{"compound": "diamond(001)-(2×1):H", "system": "neutral Ge atom on C's site, surface supercell of 1.01 nm²", "method": "r2SCAN+rVV10", "remark": "this method missed its lab check", "E_seg, 9th → 6th layer (negative if favorable) [eV]": -0.04}
{"compound": "clean Si(001)-2×1 at an in-plane strain of −1.5%", "system": "neutral Pb atom on Si's site, surface supercell of 2.29 nm²", "method": "rev-vdW-DF2//r2SCAN+rVV10", "remark": "r2SCAN+rVV10 missed its lab check", "E_seg, 9th → 6th layer (negative if favorable) [eV]": -0.04}